First-principles data

- SiC (P63mc), polytype 4H, shear plane (10-11), shear direction [-12-10], other σ_ij = 0: r2SCAN strain normal to the plane (at 1.4% shear strain) 0.0 %, strain normal to the plane (at 3.5% shear strain) 0.1 %, strain normal to the plane (at 7% shear strain) 0.3 %, strain normal to the plane (at 10.5% shear strain) 0.6 %, strain normal to the plane (at 14% shear strain) 1.1 %, strain normal to the plane (at 17.5% shear strain) 1.7 %